With r2SCAN meta-GGA, we obtain for ZrTiSbP (P-3m1) a wavelength at the reflectance minimum of 520 nm and a R at the reflectance dip of 45 %.
Calculations on HfPd5Ag2 (I4/mmm, no. 139) with r2SCAN meta-GGA yield a wavelength at the reflectance minimum of 690 nm and a R at the reflectance dip of 56 %.
With r2SCAN meta-GGA, we obtain for BaMg6Ag2 (P4/mmm, no. 123) a wavelength at the reflectance minimum of 610 nm and a R at the reflectance dip of 76 %.
With r2SCAN meta-GGA, we obtain for CaMoRuP2 (I-4m2) a wavelength at the reflectance minimum of 560 nm and a R at the reflectance dip of 40 %.
Calculations on Ba6In2O (Fm-3m) with r2SCAN meta-GGA yield a wavelength at the reflectance minimum of 450 nm and a R at the reflectance dip of 28 %.
Calculations on Ba3Ag2Ga4 (C2/m, no. 12) with r2SCAN meta-GGA yield a wavelength at the reflectance minimum of 480 nm and a R at the reflectance dip of 29 %.
With r2SCAN meta-GGA, we obtain for SrIrGa (C2/m, no. 12) a wavelength at the reflectance minimum of 650 nm and a R at the reflectance dip of 43 %.
Calculations on YPd3Ga2 (P63/mmc, no. 194) with r2SCAN meta-GGA yield a wavelength at the reflectance minimum of 410 nm and a R at the reflectance dip of 35 %.
With r²SCAN+rVV10, we obtain for La2PtS (R-3m) a wavelength at the reflectance minimum of 580 nm and a R at the reflectance dip of 13 %.
With r2SCAN meta-GGA, we obtain for LaNi2ZnAl4 (Immm, no. 71) a wavelength at the reflectance minimum of 600 nm and a R at the reflectance dip of 49 %.
Calculations on Sc3Ir4Zn (P4/mmm, no. 123) with r2SCAN meta-GGA yield a wavelength at the reflectance minimum of 410 nm and a R at the reflectance dip of 35 %.
With r2SCAN meta-GGA, we obtain for Zr2Ti3Ni2 (C2/m, no. 12) a wavelength at the reflectance minimum of 540 nm and a R at the reflectance dip of 51 %.